N12 run on tetragonal BaPd2P [I41/amd, No. 141], Au dopant on a Pd site, 1 in every 16 substituted (remark: doubtful: it includes the strain energy of another functional's geometry) finished: substitutional energy = 0.14 eV